- a regular Hf atom (as a self-trapping site) near the interface of HfO2/SiO2 on Si(001), 2.8 Å into the amorphous HfO2 from interface 3, the second interface of SiO2 with HfO2, at a site bonded to 5 O: HSE06 (remark: one site in one model; shallow levels aren't counted) stable charge across the gap of Si 0.00 e
- a regular Si atom (as a self-trapping site) near the interface of nitrided SiO2 on Si(001), 1.3 Å into the amorphous SiO2 from interface 1, at a site bonded to 2 N + 2 O: HSE06 (remark: one site in one model; shallow levels aren't counted) stable charge across the gap of Si 0.00 e
- dangling bond on nitrogen bridging two silicon atoms, with hydrogen introduced, near the interface of a Si₃N₄ film on (001)-oriented Si, 0.1 Å into the amorphous Si3N4 from interface 2: HISS (remark: one site in one model; shallow levels aren't counted; a lower structure may be missing) stable charge across the gap of Si 0.00 e
- substitutional B on the Si site with added H near the Si₄O₅N₂/Si(001) interface, 3.5 Å into the Si from interface 1: r2SCAN (remark: one site in one model; shallow levels aren't counted) stable charge across the gap of Si 0.00 e
- O vacancy near an interface of the Al₂O₃/SiO₂/Si(001) stack, 0.0 Å into the amorphous SiO2 from interface 4, the lower (001) face of Si against SiO2, at a site bonded to 2 Si: HSE06 (remark: one site in one model; shallow levels aren't counted) stable charge across the gap of Si 0.00 e
- interstitial O near the interface of Hf₀.₅Zr₀.₅O₂/SiO₂ on Si(001), 2.8 Å into the amorphous Hf0.5Zr0.5O2 from interface 2, the first interface of SiO2 with Hf0.5Zr0.5O2, bonded to 2 Hf + 1 Zr at charge -2: HISS (remark: one site in one model; shallow levels aren't counted; the defect moves or rebonds away from this site) stable charge across the gap of Si -2 e
- HfO₂/Si(001) interface with a nearby oxygen vacancy, 2.7 Å into the amorphous HfO2 from interface 1, the upper (001) face of Si against HfO2: HSE06 (remark: one site in one model; shallow levels aren't counted; a nearby site is lower; a lower state of another sort isn't counted; a lower structure may be missing) stable charge across the gap of Si 2 e
- threefold-coordinated Si site (two Si neighbors, one O neighbor) with Cl added to its dangling bond near the Al₂O₃/Si(001) boundary, 0.6 Å into the Si from interface 1, the upper (001) face of Si against Al2O3: r2SCAN (remark: one site in one model; shallow levels aren't counted; a lower structure may be missing) stable charge across the gap of Si 0.00 e